formula	system	method	remark	lower limit of log10 of the uptake rate on W(110) over that on SiO2 (250 °C)	upper limit of log10 of the uptake rate on W(110) over that on SiO2 (250 °C)
bare W(110) as against amorphous SiO2 with 4.1 × 10¹⁴ OH/cm²	initial uptake of bis(cyclopentadienyl)dimethylhafnium after the inhibitor (dimethylamino)trimethylsilane (100 Pa; a layer with a one-molecule gap in each cell wherever it stays), precursor at 10 Pa	transition-state theory on optB88-vdW//r2SCAN+rVV10 (no better than guessing on published processes)	r2SCAN+rVV10 missed its lab check on sticking probabilities; first steps on ideal surfaces, not a film's selectivity; one patch of a glass that a learned potential made; the limits are for a further step that takes 1 s or no time; the slab has a lower form; this approach missed its lab check on selectivity; uptake on SiO2 is rough; uptake on W(110) may be too high	4.2	7.3